Computed values

Q: What does r2SCAN+rVV10 shifted to the HSE06 gap give for Rb3AsBr6 in P21/c, monoclinic?
A: The refractive index at 589 nm (nearly perpendicular to the bc plane) is 2.02, the refractive index at 589 nm (at 3° from c) is 2.02 and the refractive index at 589 nm (along b) is 2.04.

Task: estimate the r2SCAN shifted to the HSE06 gap result for Li3Sc3RhO8 in R-3m, rhombohedral.
Answer: refractive index at 589 nm (across c) 1.88 and refractive index at 589 nm (along c) 1.71

Q: What does r2SCAN shifted to the HSE06 gap give for RaMnPoO6 in P312, trigonal?
A: The refractive index at 589 nm (across c) is 2.26 and the refractive index at 589 nm (along c) is 2.06.

Task: estimate the r2SCAN shifted to the HSE06 gap result for Rb2Pu(BO3)2 in R-3m.
Answer: refractive index at 589 nm (across c) 1.82 and refractive index at 589 nm (along c) 1.68

Q: What does r2SCAN+rVV10 shifted to the HSE06 gap give for Cs2PuBr4Cl2 in C2/m, monoclinic?
A: The refractive index at 589 nm (at 31° from c) is 1.87, the refractive index at 589 nm (at 21° from b) is 1.95 and the refractive index at 589 nm (at 34° from a) is 1.99.

Task: estimate the r2SCAN+rVV10 shifted to the HSE06 gap result for C10H12Br4CoN2 in P-1.
Answer: refractive index at 589 nm (at 39° from c) 1.65, refractive index at 589 nm (at 37° from b) 1.80 and refractive index at 589 nm (at 10° from a) 1.82

Task: estimate the r2SCAN+U shifted to the HSE06 gap result for SmMnO3 in Pnma, orthorhombic.
Answer: refractive index at 589 nm (along a) 2.45, refractive index at 589 nm (along b) 2.34 and refractive index at 589 nm (along c) 2.55

Task: estimate the r2SCAN shifted to the HSE06 gap result for Na2U2SiO8F2 in I41/amd.
Answer: refractive index at 589 nm (across c) 1.80 and refractive index at 589 nm (along c) 1.69

Q: What does r2SCAN+rVV10 shifted to the HSE06 gap give for C12H16Cl2O3S in P-1?
A: The refractive index at 589 nm (at 18° from a) is 1.59, the refractive index at 589 nm (at 27° from c) is 1.75 and the refractive index at 589 nm (at 27° from b) is 1.82.

Q: What does r2SCAN shifted to the HSE06 gap give for Na2SnGeO5 in P4/nmm?
A: The refractive index at 589 nm (across c) is 1.76 and the refractive index at 589 nm (along c) is 1.78.

Q: What does r2SCAN+U+rVV10 shifted to the HSE06 gap give for PbMn2Br6 in C2/m, monoclinic?
A: The refractive index at 589 nm (at 31° from a) is 2.05, the refractive index at 589 nm (along b) is 2.11 and the refractive index at 589 nm (at 41° from c) is 2.17.

Q: What does r2SCAN+rVV10 shifted to the HSE06 gap give for TlLaI in P-3m1, trigonal?
A: The refractive index at 589 nm (across c) is 3.53 and the refractive index at 589 nm (along c) is 3.59.

Q: What does r2SCAN+rVV10 shifted to the HSE06 gap give for CsNBr in P-3m1?
A: The refractive index at 589 nm (across c) is 1.56 and the refractive index at 589 nm (along c) is 1.60.

Q: What does r2SCAN+rVV10 shifted to the HSE06 gap give for RbCuTeBr6 in C2?
A: The refractive index at 589 nm (nearly perpendicular to the ab plane) is 2.30, the refractive index at 589 nm (along b) is 2.74 and the refractive index at 589 nm (at 4° from a) is 2.75.

Q: What does r2SCAN shifted to the HSE06 gap give for RbK2GdNb2O8 in P-3m1, trigonal?
A: The refractive index at 589 nm (across c) is 1.79 and the refractive index at 589 nm (along c) is 1.86.

Q: What does r2SCAN+rVV10 shifted to the HSE06 gap give for KSO2Br in Pmmn?
A: The refractive index at 589 nm (along a) is 3.12, the refractive index at 589 nm (along b) is 1.79 and the refractive index at 589 nm (along c) is 1.76.

Task: estimate the r2SCAN+rVV10 shifted to the HSE06 gap result for FrAgPaSe3 in Cmcm, orthorhombic.
Answer: refractive index at 589 nm (along a) 2.42, refractive index at 589 nm (along b) 2.23 and refractive index at 589 nm (along c) 2.44

Task: estimate the r2SCAN+rVV10 shifted to the HSE06 gap result for C32H40Cl4N2Pd in P-1, triclinic.
Answer: refractive index at 589 nm (at 44° from b) 1.70, refractive index at 589 nm (at 20° from a) 1.80 and refractive index at 589 nm (nearly perpendicular to the ab plane) 1.84

Task: estimate the r2SCAN+rVV10 shifted to the HSE06 gap result for C15H13N3OS2 in P-1, triclinic.
Answer: refractive index at 589 nm (at 47° from b) 1.65, refractive index at 589 nm (at 43° from c) 1.91 and refractive index at 589 nm (at 32° from a) 2.12

Task: estimate the r2SCAN+U shifted to the HSE06 gap result for alluaudite-type AgCo3(HPO4)2(PO4).
Answer: refractive index at 589 nm (nearly perpendicular to the ab plane) 1.74, refractive index at 589 nm (at 9° from a) 1.76 and refractive index at 589 nm (along b) 1.79

Task: estimate the r2SCAN+rVV10 shifted to the HSE06 gap result for Fr3RhCl6 in C2/m.
Answer: refractive index at 589 nm (at 4° from a) 1.82, refractive index at 589 nm (along b) 1.82 and refractive index at 589 nm (nearly perpendicular to the ab plane) 1.83

Q: What does r2SCAN+U shifted to the HSE06 gap give for KMnW2O8 in C2/m, monoclinic?
A: The refractive index at 589 nm (at 31° from a) is 1.83, the refractive index at 589 nm (along b) is 1.87 and the refractive index at 589 nm (at 35° from c) is 1.87.

Task: estimate the r2SCAN+rVV10 shifted to the HSE06 gap result for KScIn2Cl6 in R-3.
Answer: refractive index at 589 nm (across c) 1.97 and refractive index at 589 nm (along c) 1.99

Task: estimate the r2SCAN+rVV10 shifted to the HSE06 gap result for C14H12N4O5 in P-1.
Answer: refractive index at 589 nm (at 16° from a) 1.55, refractive index at 589 nm (nearly perpendicular to the ac plane) 2.33 and refractive index at 589 nm (at 25° from c) 3.15